Computed values

bare Al(111), surface Al atom (bonded to 9 Al, and to O of the adsorbate; level with the adsorbate-free surface's top heavy atom; one of 4 alike) beside reacted O2 (split into 2 × O (on Al)), coverage 0.91 per nm² | r²SCAN+rVV10 (remark: other products may be lower) | Al-Al bond length (min) 2.75 Å | longest Al–Al bond length 3.00 Å | Al–O bond length to the adsorbate 1.84 Å